Calculated properties

Bi6MgNb3O18(001) (No. 1) (2 O termination above 2 Bi and, on the other side, O termination above O and Nb2O) was studied in r²SCAN, where its surface energy γ̄ (mean of top and bottom surfaces) equals 0.64 J/m^2 and its mean tensile surface stress averaged over in-plane directions equals 1.6 N/m.

Within r²SCAN, the (100) surface of TbCu4Ag (F-43m) (ending in Ag over 2 Cu and, on the other side, ending in 2 Cu over Tb) is found to have a surface energy γ̄ (mean of top and bottom surfaces) of 1.51 J/m^2 and a mean tensile surface stress averaged over in-plane directions of 0.9 N/m.

Within r²SCAN, NbFe4Ru(100) (No. 216) (Nb termination above 2 Fe and, on the other side, 2 Fe termination above Ru) is found to have a surface energy γ̄ (mean of top and bottom surfaces) of 2.74 J/m^2 and a mean tensile surface stress averaged over in-plane directions of 2.3 N/m.

The (100) surface of Li2Ca (Fd-3m) (ending in Ca over 2 Li and, on the other side, ending in 2 Li over Ca) was studied in r²SCAN, where its surface energy γ̄ (mean of top and bottom surfaces) equals 0.56 J/m^2 and its mean tensile surface stress averaged over in-plane directions equals 0.2 N/m.

Within r2SCAN+rVV10, V3(P2S6)2(13-3) (No. 5) (2 P termination above 2 S and, on the other side, 2 P termination above V3S10) is found to have a surface energy γ̄ (mean of top and bottom surfaces) of 0.56 J/m^2 and a mean tensile surface stress averaged over in-plane directions of 0.5 N/m.

La2Pd4InGa(0001) (No. 164) (Pd termination above In and, on the other side, La termination above Pd and Ga) was studied in r²SCAN, where its surface energy γ̄ (mean of top and bottom surfaces) equals 1.10 J/m^2 and its mean tensile surface stress averaged over in-plane directions equals 0.5 N/m.

The (001) surface of Sn2S3 (P21/m) (ending in Sn over S and, on the other side, ending in S over Sn) was studied in r2SCAN+rVV10, where its surface energy γ̄ (mean of top and bottom surfaces) equals 0.32 J/m^2 and its mean tensile surface stress averaged over in-plane directions equals 0.6 N/m.

HfTiN(110) (No. 65) (a half-occupied layer of Ti termination above N and, on the other side, a half-occupied layer of Ti termination above Hf) was studied in r²SCAN, where its surface energy γ̄ (mean of top and bottom surfaces) equals 2.68 J/m^2 and its mean tensile surface stress averaged over in-plane directions equals 2.2 N/m.

GeAsTe3(001) (No. 11) (2 Te termination above 2 Ge and, on the other side, As termination above Te) was studied in r2SCAN+rVV10, where its surface energy γ̄ (mean of top and bottom surfaces) equals 0.33 J/m^2 and its mean tensile surface stress averaged over in-plane directions equals 0.3 N/m.

Within r²SCAN, Rh2CuGa(100) (No. 225) (CuGa termination above 2 Rh and, on the other side, 2 Rh termination above CuGa) is found to have a surface energy γ̄ (mean of top and bottom surfaces) of 2.27 J/m^2 and a mean tensile surface stress averaged over in-plane directions of 1.3 N/m.

Within r²SCAN, brownmillerite Ca2MnGaO5(100) (No. 46) (O termination above Ca and, on the other side, GaO termination above O) is found to have a surface energy γ̄ (mean of top and bottom surfaces) of 1.57 J/m^2 and a mean tensile surface stress averaged over in-plane directions of 0.5 N/m.

The (01-15) surface of BaNi3V2O8(OH)2 (R-3m) (ending in half a plane of Ni over 2 O and OH and, on the other side, ending in half a plane of Ni over 2 O and O) was studied in r2SCAN+U, where its surface energy γ̄ (mean of top and bottom surfaces) equals 0.77 J/m^2, its unoccupied surface-state position below the conduction band edge equals 0.68 eV and its mean tensile surface stress averaged over in-plane directions equals 0.3 N/m.

The (011) surface of Y4RhPt3 (Pmm2) (ending in half a plane of Pt over Pt, Y, Y and Pt and, on the other side, ending in half a plane of Pt over Y, Y and Rh) was studied in r²SCAN, where its surface energy γ̄ (mean of top and bottom surfaces) equals 1.53 J/m^2 and its mean tensile surface stress averaged over in-plane directions equals 0.7 N/m.

ZnCr2Te4(111) (No. 227) (Cr termination above Zn and, on the other side, Zn termination above 3 Te) was studied in r2SCAN+rVV10, where its surface energy γ̄ (mean of top and bottom surfaces) equals 0.73 J/m^2 and its mean tensile surface stress averaged over in-plane directions equals 0.0 N/m.

Within r²SCAN, Ag2Ga2Se3S(20-1) (No. 5) (Se termination above Ga and, on the other side, Ag termination above S) is found to have a surface energy γ̄ (mean of top and bottom surfaces) of 0.39 J/m^2 and a mean tensile surface stress averaged over in-plane directions of -0.1 N/m.

Within r²SCAN, Mn2CoGe(011) (No. 44) (a half-occupied layer of Mn termination above Mn and Co and, on the other side, a half-occupied layer of Mn termination above Ge) is found to have a surface energy γ̄ (mean of top and bottom surfaces) of 1.61 J/m^2 and a mean tensile surface stress averaged over in-plane directions of 2.7 N/m.

lithium niobite(0001) (No. 160) (a half-occupied layer of Li termination above O) was studied in r²SCAN, where its surface energy γ̄ (mean of top and bottom surfaces) equals 1.20 J/m^2 and its mean tensile surface stress averaged over in-plane directions equals -1.0 N/m.

Within r2SCAN+rVV10, the (311) surface of SiAs4Se8 (F-43m) (ending in As over half a plane of Se and As and, on the other side, ending in half a plane of Se over Si and 2 As) is found to have a surface energy γ̄ (mean of top and bottom surfaces) of 0.30 J/m^2 and a mean tensile surface stress averaged over in-plane directions of 0.4 N/m.

Within r²SCAN, the (10-10) surface of SmAgSi (P-62m) (ending in SmAgSi over Ag and, on the other side, ending in Ag over Si) is found to have a surface energy γ̄ (mean of top and bottom surfaces) of 1.41 J/m^2 and a mean tensile surface stress averaged over in-plane directions of 0.6 N/m.

The (11-21) surface of YIr3Ga2 (P6/mmm) (ending in YIr2Ga2 over Ir and, on the other side, ending in Ir over YIr2Ga2) was studied in r²SCAN, where its surface energy γ̄ (mean of top and bottom surfaces) equals 1.70 J/m^2 and its mean tensile surface stress averaged over in-plane directions equals 1.9 N/m.

Within r²SCAN, La3PdAl3Ge2(11-20) (No. 189) (a half-occupied layer of Al termination above Al and, on the other side, a half-occupied layer of Al termination above PdGe2) is found to have a surface energy γ̄ (mean of top and bottom surfaces) of 1.00 J/m^2 and a mean tensile surface stress averaged over in-plane directions of 0.5 N/m.

Within r²SCAN, LaRu2Si2(001) (No. 139) (La termination above Si and, on the other side, Si termination above 2 Ru) is found to have a surface energy γ̄ (mean of top and bottom surfaces) of 1.46 J/m^2 and a mean tensile surface stress averaged over in-plane directions of 0.3 N/m.

The (10-10) surface of Y3Mg3RhCuZn (P-6) (ending in half a plane of Mg over Zn and, on the other side, ending in half a plane of Mg over MgCu) was studied in r²SCAN, where its surface energy γ̄ (mean of top and bottom surfaces) equals 1.10 J/m^2 and its mean tensile surface stress averaged over in-plane directions equals 0.5 N/m.

Within r²SCAN, TiRuGe(110) (No. 46) (Ti termination above Ru and, on the other side, RuGe termination above Ge) is found to have a surface energy γ̄ (mean of top and bottom surfaces) of 2.15 J/m^2 and a mean tensile surface stress averaged over in-plane directions of 1.3 N/m.